Simulation summary

Ga3P2As [P3m1], (11-20) slab, slab thickness = 7.7 Å | HSE06@PBE | E_vac − E_VBM 5.58 eV